DFT results

amorphous In-Ga mixed oxide with a molar In-to-Ga ratio of 1:5, Ga atom (with a share of the trapped electrons; neighbours O at 1.94, 2.00, 2.01 and 2.20 Å; nearest metal Ga at 2.54 Å; 3.38 Å from the defect) at interstitial H (charge -1; as a hydroxyl; nearest metals Ga at 2.4 Å, Ga at 2.5 Å, Ga at 2.5 Å, Ga at 2.7 Å and Ga at 2.8 Å)
functional: LAK on r2SCAN geometries
remark: such values missed their lab check; a learned potential made the glass; metals trap two of the electrons, and in HSE06 such forms are almost never as stable as charge +1
C_Q(⁷¹Ga): -15.3 MHz
EFG tensor asymmetry: 0.12

TS of the ligand exchange Mo(C2H5)Cl3(g) + Zn(C2H5)2(g) → Mo(C2H5)2Cl2(g) + Zn(C2H5)Cl(g), along the triplet reaction path
functional: ωB97X-D3(BJ)
modulus of the imaginary frequency ω‡: 100 cm-1
d(Cl–Zn) of the additional bond between the reactants: 2.62 Å
Mayer bond order of the additional Cl–Zn bond between the two reactants: 0.17
Hirshfeld charge of the first reactant fragment: 0.04 e
sum of atomic spin populations over the first reactant: 1.91

substrate-free Hf0.5Zr0.5O2 film 6 cation layers thick, cut parallel to the (100) plane of the antipolar Pbca crystal, orientation referred to a 10.0 Å × 5.2 Å × 5.1 Å cell, cation planes alternately Hf and Zr, 2 surface O per 27 Å² on each face replaced with 2 F apiece
functional: LDA on r2SCAN+rVV10 geometries
remark: not checked against measurements; the bare film is only metastable
ΔE_rxn per O exchanged for 2 F (clean-slab reference, HF consumed, H2O formed, negative if favored): -2.568 eV

amorphous mixed oxide of indium, gallium and zinc in the atomic proportions 2:1:3, Ga atom (bonded to 5 O at 1.86 to 2.25 Å), melt-quench model no. 4, without defects
functional: r2SCAN with semicore states
remark: such values missed their lab check; a learned potential made the glass
C_Q(⁷¹Ga): -12.9 MHz